Ru on Ga's site in zinc-blende GaAs [F-43m] (net spin 0 μB at charge +1 and 1 μB at charge 0) was studied in r2SCAN + one-dimensional multiphonon theory with HSE06 coupling (remark: from an extrapolated curve; other routes probably dominate; such values missed their lab check badly, and real capture can be far faster), where its direct multiphonon capture cross-section at 300 K (electron capture at charge +1) equals 1e-17 cm². Within HISS + one-dimensional multiphonon theory with HSE06 coupling, interstitial hafnium in monoclinic hafnium(IV) oxide (total spin moment of 1 μB in the +1 charge state and 0 μB in the 0 charge state, with a metastable structure in the +1 charge state) (remark: near or past the s-wave limit, so it only shows fast capture; depends on where the coupling is taken; such values missed their lab check badly, and real capture can be far faster) is found to have a direct multiphonon capture cross-section at 300 K (electron capture at charge +1) of 5e-14 cm². Within HSE06 + one-dimensional multiphonon theory, interstitial Rh in wurtzite GaN [P63mc] (net spin 2 μB at charge +1 and 1 μB at charge 0) (remark: one vibration describes it poorly; from an extrapolated curve; such values missed their lab check badly, and real capture can be far faster) is found to have a direct multiphonon capture cross-section at 300 K (hole capture at charge 0) of 2.8e-23 cm², a direct multiphonon capture cross-section at 150 K (hole capture at charge 0) of 6.9e-24 cm², a direct multiphonon capture cross-section at 450 K (hole capture at charge 0) of 1.3e-22 cm², a direct multiphonon capture coefficient at 300 K (hole capture at charge 0) of 2.8e-16 cm³/s and an activation energy of the capture cross-section near 300 K (hole capture at charge 0) of 0.08 eV. Cr on In's site in bixbyite In2O3 [Ia-3] (on the In site with 6 O neighbours at a mean 2.18 Å, net spin 2 μB at charge +1 and 3 μB at charge 0, in a metastable form at charge +1) was studied in HSE06 + one-dimensional multiphonon theory (remark: the host also self-traps holes; from an extrapolated curve; near or past the s-wave limit, so it only shows fast capture; such values missed their lab check badly, and real capture can be far faster), where its direct multiphonon capture cross-section at 300 K (hole capture at charge 0) equals 1.7e-14 cm², its direct multiphonon capture cross-section at 150 K (hole capture at charge 0) equals 2.5e-14 cm², its direct multiphonon capture cross-section at 450 K (hole capture at charge 0) equals 1.3e-14 cm², its direct multiphonon capture coefficient at 300 K (hole capture at charge 0) equals 9e-08 cm³/s and its activation energy of the capture cross-section near 300 K (hole capture at charge 0) equals -0.02 eV. Within HSE06 + one-dimensional multiphonon theory, a tellurium dopant on an oxygen site in monoclinic zirconium(IV) oxide [P2_1/c] (4-coordinate O site, mean O–Zr bond length 2.21 Å, spin-only moments 0 μB (charge +6) and 1 μB (charge +5)) (remark: it has rearranged away from the named sites; one charge is never the lowest (negative U); an unsure charge correction; one vibration describes it poorly; other routes probably dominate; such values missed their lab check badly, and real capture can be far faster) is found to have a direct multiphonon capture cross-section at 300 K (electron capture at charge +6) of 1.1e-22 cm², a direct multiphonon capture cross-section at 150 K (electron capture at charge +6) of 1e-22 cm², a direct multiphonon capture cross-section at 450 K (electron capture at charge +6) of 2.7e-22 cm², a direct multiphonon capture coefficient at 300 K (electron capture at charge +6) of 7.1e-16 cm³/s and an activation energy of the capture cross-section near 300 K (electron capture at charge +6) of 0.03 eV. Within r2SCAN + one-dimensional multiphonon theory with HSE06 coupling, interstitial Rh in 4H-SiC [P63mc] (net spin 1 μB at charge +2 and 2 μB at charge +1) (remark: the spin is unsure; the carrier changes its orbital on the way; from an extrapolated curve; such values missed their lab check badly, and real capture can be far faster) is found to have a direct multiphonon capture cross-section at 300 K (hole capture at charge +1) of 1.5e-18 cm². Within r2SCAN + one-dimensional multiphonon theory with HSE06 coupling, an iridium dopant on a gallium site in indium gallium zinc oxide [P2/m] (ordered cations, spin moment of 1 μB in the +1 charge state and 2 μB in the 0 charge state) (remark: other routes probably dominate; depends on where the coupling is taken; such values missed their lab check badly, and real capture can be far faster) is found to have a direct multiphonon capture cross-section at 300 K (hole capture at charge 0) of 7.3e-17 cm². Within DD-r2SCAN + one-dimensional multiphonon theory with HSE06 coupling, Ni on Si's site in diamond cubic Si [Fd-3m] (net spin 1 μB at charge -1 and 2 μB at charge -2) (remark: the spin is unsure; such values missed their lab check badly, and real capture can be far faster) is found to have a direct multiphonon capture cross-section at 300 K (electron capture at charge -1) of 2.7e-17 cm². Interstitial Pt in beta-Si3N4 [P63/m] (net spin 0 μB at charge +2 and 1 μB at charge +1) was studied in HISS + one-dimensional multiphonon theory with HSE06 coupling (remark: the spin is unsure; a lower electronic state was found; such values missed their lab check badly, and real capture can be far faster), where its direct multiphonon capture cross-section at 300 K (hole capture at charge +1) equals 1.6e-20 cm². Within HSE06 + one-dimensional multiphonon theory, a lithium dopant on a gallium site in beta-gallium sesquioxide [C2/m] (4-coordinate Ga site, mean Ga–O bond length 1.84 Å, spin-only moments 2 μB (charge 0) and 1 μB (charge -1)) (remark: the carrier changes its orbital on the way; the host also self-traps holes; from an extrapolated curve; near or past the s-wave limit, so it only shows fast capture; such values missed their lab check badly, and real capture can be far faster) is found to have a direct multiphonon capture cross-section at 300 K (hole capture at charge -1) of 6e-14 cm², a direct multiphonon capture cross-section at 150 K (hole capture at charge -1) of 1.2e-13 cm², a direct multiphonon capture cross-section at 450 K (hole capture at charge -1) of 3.9e-14 cm², a direct multiphonon capture coefficient at 300 K (hole capture at charge -1) of 3.6e-07 cm³/s and an activation energy of the capture cross-section near 300 K (hole capture at charge -1) of -0.03 eV. Y on La's site in hexagonal La2O3 [P-3m1] (net spin 0 μB at charge 0 and 1 μB at charge -1) was studied in r2SCAN + one-dimensional multiphonon theory with HSE06 coupling (remark: one charge would lose its carrier to a band; from an extrapolated curve; such values missed their lab check badly, and real capture can be far faster), where its direct multiphonon capture cross-section at 300 K (electron capture at charge 0) equals 2.5e-18 cm². A silver interstitial in α-quartz silicon(IV) oxide (total spin moment of 0 μB in the +1 charge state and 1 μB in the 0 charge state) was studied in DD-r2SCAN + one-dimensional multiphonon theory with HSE06 coupling (remark: one charge is never the lowest (negative U); one vibration describes it poorly; from an extrapolated curve; near or past the s-wave limit, so it only shows fast capture; such values missed their lab check badly, and real capture can be far faster), where its direct multiphonon capture cross-section at 300 K (electron capture at charge +1) equals 1.4e-14 cm². A nitrogen dopant on an oxygen site in B4 zinc monoxide (total spin moment of 2 μB in the +3 charge state and 1 μB in the +2 charge state) was studied in DD-r2SCAN + one-dimensional multiphonon theory with HSE06 coupling (remark: one charge is never the lowest (negative U); the repulsion is overstated; such values missed their lab check badly, and real capture can be far faster), where its direct multiphonon capture cross-section at 300 K (hole capture at charge +2) equals 2.1e-20 cm². A nickel dopant on an aluminum site in w-aluminium nitride (total spin moment of 3 μB in the 0 charge state and 2 μB in the -1 charge state) was studied in HISS + one-dimensional multiphonon theory with HSE06 coupling (remark: other routes probably dominate; such values missed their lab check badly, and real capture can be far faster), where its direct multiphonon capture cross-section at 300 K (hole capture at charge -1) equals 1.9e-21 cm². An iron dopant on an indium site in ZB indium monophosphide (total spin moment of 5 μB in the 0 charge state and 4 μB in the -1 charge state) was studied in HISS + one-dimensional multiphonon theory with HSE06 coupling (remark: this level is far from its measurements; other routes probably dominate; such values missed their lab check badly, and real capture can be far faster), where its direct multiphonon capture cross-section at 300 K (hole capture at charge -1) equals 7.3e-17 cm². Within DD-r2SCAN + one-dimensional multiphonon theory with HSE06 coupling, a vacancy on the indium sublattice in CuAu-I ordered In0.5Ga0.5As (total spin moment of 2 μB in the -1 charge state and 1 μB in the -2 charge state) (remark: from an extrapolated curve; other routes probably dominate; such values missed their lab check badly, and real capture can be far faster) is found to have a direct multiphonon capture cross-section at 300 K (hole capture at charge -2) of 1.6e-17 cm². Within HSE06 + one-dimensional multiphonon theory, a selenium dopant on a silicon site in zinc blende Si0.5Ge0.5 (ordered compound, not a random alloy, M_tot(q = +1) = 1 μB, M_tot(q = 0) = 0 μB) (remark: from an extrapolated curve; other routes probably dominate; such values missed their lab check badly, and real capture can be far faster) is found to have a direct multiphonon capture cross-section at 300 K (electron capture at charge +1) of 5.7e-19 cm², a direct multiphonon capture cross-section at 150 K (electron capture at charge +1) of 1e-19 cm², a direct multiphonon capture cross-section at 450 K (electron capture at charge +1) of 2.7e-18 cm², a direct multiphonon capture coefficient at 300 K (electron capture at charge +1) of 1.2e-11 cm³/s and an activation energy of the capture cross-section near 300 K (electron capture at charge +1) of 0.09 eV.